Computed values

* orthorhombic Ta$_2$NbMoS$_8$ (Pmm2, no. 25): r2SCAN+D3(BJ) length of lattice vector a 3.289 Å, cell length b 12.23 Å, c 5.712 Å
* Chevrel phase CaMo$_6$S$_8$, I$_{S}$ (next to 1 Ca and 3 Mo), doped with 12.5% iodine: r2SCAN length of lattice vector a 9.300 Å, c 11.82 Å, mean dopant–neighbour distance over the 4 closest atoms 2.788 Å, relative change in volume per atom 5.110 %
* hexagonal Cs$_5$KBi$_2$ (P$\bar{6}$m2, no. 187), Na$_{K}$, 1 of 4 replaced: r2SCAN length of lattice vector a 6.534 Å, c 12.07 Å, mean dopant–neighbour distance over the 3 closest atoms 3.670 Å, relative change in volume per atom -1.017 %
* tetragonal BaMgAg (P4/nmm, no. 129): r2SCAN length of lattice vector a 4.715 Å, c 8.630 Å
* cubic WN$_2$ (Fm$\bar{3}$m, no. 225): r2SCAN length of lattice vector a 4.901 Å, average nearest-neighbour interatomic distance 2.122 Å, average distance from W to its 8 nearest neighbors 2.122 Å
* orthorhombic RbB$_2$NbO$_6$ (Pmn2$_1$, no. 31): r2SCAN length of lattice vector a 7.487 Å, cell length b 3.966 Å, c 9.467 Å
* mitrofanovite Pt$_3$Te$_4$, Lu$_{Pt}$ (next to 6 Te), 1 of 21 replaced: r2SCAN length of lattice vector a 4.008 Å, c 38.10 Å, mean dopant–neighbour distance over the 6 closest atoms 2.953 Å, relative change in volume per atom 3.259 %
* tetragonal CaZn$_2$Sn$_2$ (I4/mmm, no. 139): r2SCAN length of lattice vector a 4.524 Å, c 11.38 Å, ρ 5.818 g/cm³, average nearest-neighbour interatomic distance 2.752 Å, minimum atomic pair distance r$_{min}$ 2.367 Å